- VTi2Hf3N6 (P3m1, No. 156): TM density of states within about 0.4 eV of the Fermi level 0.454 states/eV per atom